DFT results

bare In0.5Ga0.5As(110), intact adsorbed acetylacetone (enol), coverage 0.69 per nm²; r2SCAN on r2SCAN+rVV10 geometries (remark: the alloy is an ordered stand-in); E_vac(with adsorbate) − E_vac(without adsorbate) -1.05 eV
pristine (010) facet of Pnma NiSi (smallest lattice constant b), C atom (bonded to 3 H and N; one of 4 alike) of intact adsorbed Hf(NEtMe)4, coverage 0.44 per nm²; r2SCAN ΔSCF on r2SCAN+rVV10 geometries (remark: not checked against measurements; the thin slab distorts; the surface is metastable, as it has a lower form; a charge-transfer final state, so the main line may lie higher); core-level C 1s binding-energy shift (relative to C bonded to 3 H and N in gaseous Hf(NEtMe)4, a mean over 4 such atoms, after adding the adsorbate-free surface's work function) 0.29 eV; final-state (screening) part of the C 1s shift (relative to C bonded to 3 H and N in gaseous Hf(NEtMe)4, a mean over 4 such atoms, after adding the adsorbate-free surface's work function) -1.43 eV
ferroelectric Pca2_1 Hf0.5Zr0.5O2(001) film sandwiched between Mo(110) electrodes under short-circuit conditions, 8 cation planes thick, ordered alloy, bcc Mo strained to fit the film, abrupt single-domain model, polarization counted from cubic fluorite, with Ta in place of the metal of the electrode's first plane at its top interface, polarized toward the top interface, planes counted from the interface that the polarization points away from; r2SCAN+rVV10 (remark: not checked against measurements); local cation–anion polar displacement normal to the interface at cation plane 2 0.26 Å; local cation–anion polar displacement normal to the interface at cation plane 3 0.27 Å; local cation–anion polar displacement normal to the interface at cation plane 4 0.27 Å; local cation–anion polar displacement normal to the interface at cation plane 5 0.28 Å; local cation–anion polar displacement normal to the interface at cation plane 6 0.28 Å; local cation–anion polar displacement normal to the interface at cation plane 7 0.28 Å
monoclinic HfO2 (No. 14), complex formed by a Si-on-Hf substitution and a Nb-on-Hf substitution, net spin 1 μB at charge 0 and 2 μB at charge -1, in a metastable form at charge -1; DD-r2SCAN (remark: such values missed their lab check); Franck–Condon energy EFC in final charge state 0, from the ground-state geometry of initial charge state -1 0.95 eV; Huang–Rhys factor S for relaxation in charge state 0 from the geometry of charge state -1 17; effective harmonic phonon energy of the q = 0 potential energy curve in the 0/-1 configuration coordinate diagram 51 meV; Franck–Condon energy EFC in final charge state -1, from the ground-state geometry of initial charge state 0 0.92 eV; Huang–Rhys factor S for relaxation in charge state -1 from the geometry of charge state 0 17; effective harmonic phonon energy of the q = -1 potential energy curve in the 0/-1 configuration coordinate diagram 48 meV
H-terminated Ge(110) (one H per surface Ge atom), etch step (*Ge)(*GeH)GeBr2 → the surface without it + GeBr2(g) (GeBr2 leaving; once the site has reacted with 1 HBr), 1.36 nm² cell; rev-vdW-DF2//r2SCAN+rVV10 (remark: r2SCAN+rVV10 missed its lab check on desorption); rxn energy (to sep. products) 0.33 eV; desorption energy E_des of the volatile product 0.63 eV
reaction SiCl4* → SiCl3* + Cl* on Ni-terminated δ-Ni2Si(100) (axes b < a < c) precovered with 2.9 PF3 per nm², 1.05 nm² cell; rev-vdW-DF2 (remark: this method missed its lab check on clean surfaces' barriers; the layer rearranges into a higher form than its reference, and a lower one may exist; the saddle is mainly another motion than the bond's breaking); Ea from the adsorbed reactant 0.49 eV; reverse reaction barrier with respect to separately adsorbed products 1.71 eV
bixbyite In2O3, complex formed by an O interstitial and a Zr-on-In substitution, charge 0, spin 1/2, on the In site with 6 O at a mean 2.19 Å, about C1 symmetry, nucleus: In with 6 O at 2.10 to 2.23 Å, 2.1 Å from the atom with the most spin; PBEsol on HSE06 geometries (remark: this charge is never the stable one); e²Qq/h of ¹¹⁵In 183 MHz; atomic spin population (Voronoi partitioning) -0.003 electrons
(11-20) surface of α-AlF3, ligand transfer F* + Hhfac → hfac* + HF, which hands hfac to a top Al atom (originally bonded to 5 F), 1.39 nm² cell; r2SCAN+rVV10 (remark: not checked against measurements); adsorption energy of the reactant in the initial state, negative when bound -1.89 eV; ΔEr from isolated reactants to desorbed products -1.33 eV; reaction energy to the adsorbed products, referenced to the separated reactants, excluding desorption -0.95 eV
a Ga vacancy near the interface of pseudomorphic Al0.5Ga0.5N on GaN(0001), 6.2 Å into the GaN from interface 1, the Ga face, (0001), of GaN against Al0.5Ga0.5N, at a site bonded to 4 N; HSE06 (remark: one site in one model); net spin moment, q = 0 3 Bohr magnetons; minimum nitrogen–nitrogen separation across the vacancy in the 0 charge state 3.44 Å; largest atomic Hirshfeld spin population, on N, charge state 0 0.72 Bohr magnetons
β-Ga2O3 (C2/m) with substitutional I_O at a concentration of 3.2×10²¹ cm⁻³ (5.56% of O sites), periodic array of neutral dopants, site beside 3 Ga (1 of them tetrahedral), at the undoped r2SCAN lattice, no spin-orbit coupling; LAK on r2SCAN geometries (remark: the same calculation in HSE06 missed its lab check); m_opt,a of the pristine host under rigid-band electron doping to the same carrier concentration 0.614 m_e; rigid-band optical effective mass of the undoped host along the b axis at the same electron density 0.578 m_e; rigid-band electron optical mass normal to the (001) plane of the dopant-free host at the same carrier concentration 0.570 m_e
hexagonal AlN (No. 186), arsenic on the nitrogen sublattice at a threading mixed dislocation with b = 1/3⟨11-23⟩, Burgers vector 1/3⟨11-23⟩, line along [0001], glide plane (1-100), lowest core structure found, one defect per 10.0 Å of line; r²SCAN; distance between As and its closest neighboring atom at the core, charge 0 2.35 Å; net atomic charge of As at the dislocation core from Löwdin population analysis, charge state 0 -0.35 e; core-centre distance of the minimum-energy site, charge 0 3.7 Å; excess Voronoi volume, in the undecorated dislocation core, of the lowest-energy site for defect charge 0 17.2 %
oxidation of the Si-Ge bond in the SiGe cluster model Si(OH)3-Ge(SiH3)3 by aqueous peracetic acid, 3 further explicit waters, etchant at 1 mol/L, multistep oxidation; ωB97M-V/SMD//B3LYP-D4 (remark: this method missed its lab check); G_rel of the reactant complex (RC) at 25 °C, with the infinitely separated reactants set to zero 13.3 kJ mol⁻¹; ΔG_TS1 referenced to the separate reactants (Si–O bond making and H transfer, T = 25 °C) 71.0 kJ mol⁻¹; Gibbs energy of the addition intermediate at 25 °C measured from the isolated reactants 61.9 kJ mol⁻¹; Gibbs free energy of TS2 (Ge–O bond formation, Si–Ge and O–O bond cleavage) relative to the separated reactants at 25 °C 74.1 kJ mol⁻¹; free energy of the product complex with respect to the isolated reactants at 25 °C -441.5 kJ mol⁻¹
beta-Si3N4 (P63/m), interstitial Rh, charge -2, spin 1/2, about C3h symmetry, nucleus: Si with 4 N at 1.72 to 1.74 Å, 6.05 Å from the atom with the most spin, mean of 6 alike; r2SCAN on HSE06 geometries (remark: this charge is never the stable one; the isotropic part lacks core polarization); A_iso(²⁹Si) -3.20 MHz; silicon-29 dipolar hyperfine coupling constant (A∥ − A_iso)/2 -0.04 MHz
Ru(0001)-(2×2) with 0.25 ML of O in hcp sites, C atom (bonded to 2 H and 2 C) of intact adsorbed Si(nPr)(OMe)3, coverage 0.57 per nm²; RPBE ΔSCF on r2SCAN+rVV10 geometries (remark: its lab check passed, but had no case like this); BE(C 1s) relative to the Fermi edge with single-line experimental calibration 284.68 eV
Si0.5Ge0.5(100), with OH on each dimer's Si and H on its Ge, on alternate sides of the row, band of the symmetric Si-C stretch of CH3 bonded to Si (mixed with the symmetric Si-O stretch of O bonded to two Si; the higher in wavenumber of 2 such; one mode per cell) at the reacting site after the step O-H* + SiMe3(NMe2) → O-SiMe3* + HNMe2, 1.2 nm² cell; PBEsol (remark: not checked against measurements; one random arrangement of the alloy; the product may have lower forms); infrared intensity per cell for polarization perpendicular to the surface 0.4 km/mol
4H-SiC, complex formed by a vacant Si site and a N-on-C substitution, on the hexagonal site of C and the quasi-cubic site of Si, net spin 1 μB at charge 0 and 2 μB at charge -1; HSE06 (remark: may be a broken-symmetry spin state; such energies were too low in their lab check); classical (Franck-Condon) emission energy for radiative electron capture at charge 0 1.43 eV; vertical absorption energy for exciting an electron from the defect at charge -1 to the conduction band 1.96 eV; vertical optical emission energy, defect to valence band, charge -1 before capture 1.18 eV; vertical optical ionization energy, hole to the valence band, initial charge state 0 1.71 eV